Computed values

wurtzite GaN (11$\bar{2}$0) slab model (space group P63mc, 10 cation layers, no substrate), HF coverage of 1 per 29 Å² on each side / r2SCAN+rVV10 (remark: not checked against measurements) / surface stress component parallel to the 5.19 Å lattice vector (positive = tensile): -0.36 N/m / tension-positive surface stress at right angles to the cell's 5.19 Å side: -1.09 N/m / shear surface stress along the 5.19 Å cell edge (absolute value): 0.21 N/m